Sn3SrBa2O9 (P-3m1) by DFT (PBE) -> energy of mixing from BaSnO3 and SrSnO3 in the Pm-3m structure 1.428 meV/atom